{"formula": "C₁₃H₁₁CuN₃O₅S", "sg": "No. 1", "xc": "r2SCAN+rVV10", "energy above the convex hull [meV per atom]": 383, "E_coh per atom [eV atom⁻¹]": 4.91, "density [g/cm^3]": 1.81}
{"formula": "BaPbHgCl₆", "sg": "No. 163", "xc": "r2SCAN+rVV10", "Ba 5p electron count per atom (filled states)": 6.0, "mean energy of the filled barium 5p states measured from the valence band edge [eV]": -11.09, "Pb 6s electron count per atom (filled states)": 2.0, "mean energy of the filled lead 6s states measured from the valence band edge [eV]": -5.57, "Pb 6p electron count per atom (filled states)": 1.2, "Hg 5d electron count per atom (filled states)": 10}
{"formula": "Rb₂VTe₂S", "sg": "No. 2", "xc": "r2SCAN+rVV10", "effective mass of holes at 10° to the a-axis [m_0]": 6.2, "hole eff. mass (19° from [011̄]) [m_0]": 16, "hole eff. mass (12° from [11̄1̄]) [m_0]": 27}
{"formula": "Hf2PdH2", "sg": "I4/mmm", "xc": "r2SCAN", "second-order elastic constant C11 [GPa]": 178, "second-order elastic constant C12 [GPa]": 123, "second-order elastic constant C13 [GPa]": 152, "second-order elastic constant C33 [GPa]": 202, "second-order elastic constant C44 [GPa]": 60.5, "second-order elastic constant C66 [GPa]": 24.0}